DFT results

[r2SCAN] La3AgN in #63, neutral La vacancy (14-fold site), 30-atom host supercell: electronic DOS in a window of about ±0.4 eV centered on the Fermi energy = 0.852 states/eV per atom
[r2SCAN+SOC] CdCl2-type cobalt(II) chloride, freestanding sheet, thickness 1 layer: net spin moment = 1.00 μ_B/atom
[GAM] Mn2NiO8, Ru substituting for Mn in a sheet, 1 in 6: theoretical widest DOS gap near the Fermi level EF = 0.426 eV, theoretical HOMO-LUMO energy gap ΔEHL = 0.000 eV
[HSE06] V2MoPd, (110) film, about 11 Å thick, with Ni for the outermost Pd: theoretical E_gap = 0.00 eV
[r2SCAN] Sr2In3 in #43, (100) slab, 8.5 Å thick film: surface energy per unit area = 0.65 J m-2
[MACE-MPA-0 (machine-learned potential)] La2SnSe5 in #55: B0 = 59 GPa
[LDA] Ag2AsS3 in Imm2, (010) surface, 5.7 Å film: electronic DOS in a window of about ±0.2 eV centered on the Fermi energy = 0.384 states/eV per atom
[r2SCAN] CdO (cadmium(II) oxide) in #223, (110) slab, 8.8 Å thick film: theoretical E_gap = 1.09 eV [measured: bulk CdO (phase not stated): band gap 0.84 eV (indirect)]
[vdW-DF2] Mg2Sc2Cu in #139, neutral Mg interstitial, 25-atom supercell, referenced to the pure elements (remark: doubtful: it includes the strain energy of another functional's geometry): E_f = 2.07 eV
[HSE03] MnZn2N3 in #36, (100) slab, 4.7 Å thick film (remark: not the ground state): theoretical E_gap = 1.10 eV
[PBEsol] Ca2Sc3Se6 in #12: electronic DOS in a window of about ±0.4 eV centered on the Fermi energy = 0.324 states/eV per atom, arithmetic mean of the Voigt and Reuss shear moduli = 36.86 GPa, Young's modulus (Voigt–Reuss–Hill average) = 90.57 GPa, VRH Poisson's ratio = 0.229, longitudinal wave speed cL in a polycrystal = 4.864 km/s, vt (polycrystal) = 2.885 km/s
[PBEsol] CaZrCu2 in #123, Sc-on-Zr substitution, 1 of 8 replaced: electronic DOS in a window of about ±0.4 eV centered on the Fermi energy = 0.777 states/eV per atom
[r2SCAN] ThNiAl in #189: atomic volume = 19.3 A^3/atom
[PBEsol+DMFT] FeIr6Pt in #123, neutral Ir vacancy (next to 8 Ir and 4 Pt), 32-atom host supercell: max. long-lived d moment (PM state) = 1.416 Bohr magnetons, largest instantaneous d-electron local moment = 2.262 Bohr magnetons
[HSE06] Cu2TeCl6, sheet: electron affinity (EA) = 4.25 eV
[LDA] NiAgIn2 in #44, (100) slab, 8.8 Å thick film (remark: doubtful: it includes the strain energy of another functional's geometry): surface energy per unit area = 1.03 J m-2
[rev-vdW-DF2] SrAu4Sn in #216, neutral Sn-on-Au antisite defect, 24-atom host supercell: theoretical HOMO-LUMO energy gap ΔEHL = 0.000 eV
[PBEsol] FeCo6Ni2, (001) film, about 10 Å thick (on the ordered crystal's own axes), with Pt for the outermost Co: work function φ = 5.32 eV
[OFR2] Heusler Co2FeSi, Na-on-Co substitution, 1 of 16 replaced: electronic DOS in a window of about ±0.4 eV centered on the Fermi energy = 0.784 states/eV per atom, near-EF spin polarization = -59.01 %, total magnetization of the cell = 43.73 Bohr magnetons, maximum local spin moment = 2.921 Bohr magnetons
[PBEsol] K2NaZnF6 in #225, (110) slab, 8.8 Å thick film: surface energy per unit area = 0.41 J m-2
[r2SCAN+rVV10] orthorhombic copper germanate, Ni-on-Cu substitution, 1 of 6 replaced (remark: not the ground state): total magnetization of the cell = 7 Bohr magnetons, maximum local spin moment = 1.695 Bohr magnetons
[OFR2] Ta3B2 in #127, Fe-on-Ta substitution (12-fold site), 1 of 18 replaced (remark: doubtful: it includes the strain energy of another functional's geometry): substitution energy = 0.56 eV
[HSE06] half-Heusler VRuSb in F-43m, (110) surface, 6.3 Å film: theoretical E_gap = 0.17 eV
[OFR2] ScB2C in #51: electronic DOS in a window of about ±0.4 eV centered on the Fermi energy = 0.259 states/eV per atom